Co₆MoZr (space group Pmm2) was studied in GGA-PBE, where its density equals 9.085 g/cm^3, its mean NN distance equals 2.486 Å, its lattice parameter a equals 4.123 Å, its lattice parameter b equals 5.209 Å, its unit-cell edge length c equals 4.602 Å and its ⟨dNN⟩ (Co site, 12-fold coordination) equals 2.592 Å.
Within PBE+U, B₃Ni₄O₁₀Sb (space group Cm) is found to have a maximum site-projected spin moment of 1.800 Bohr magnetons.